Simulation summary

Q: What does r²SCAN+U give for Eu1 O4 Pr1 Ti1 (space group Pccn)?
A: The volume is 13.8 Å3/atom.

Task: estimate the DFT-PBEsol result for Mn2 Sc1 Ti4 (space group I4/mmm).
Answer: volume 15.2 Å3/atom